DFT results

compound, space group, method, volume [Å³/atom]
Mn4SiSe2, "I4/mmm, #139", r2SCAN meta-GGA, 21.2